Computed values

γ-nickel
functional: LDA
magnetic moment: 0.57 μB/atom
measured: saturation moment per atom = 0.6 μB (bulk)